r2SCAN+rVV10 gives a surface O atom (bonded to 3 Hf, and to Mo of the adsorbate; 1.2 Å below the adsorbate-free surface's top heavy atom) beside the adsorbed product of the step O-MoF5* + H2O → O-MoF4(OH)* + HF (earlier: MoF6 binds at O-H and loses F as HF) on OH-terminated m-HfO2(-111) (terminal OH: 2.3 nm⁻², bridging OH: 2.3 nm⁻²) (areal coverage of 0.76 per square nanometer) (remark: the product may have lower forms) a shortest O–Hf bond length of 2.24 Å, a d_max(O–Hf) of 2.28 Å and a bond length between surface O and adsorbate Mo of 2.03 Å.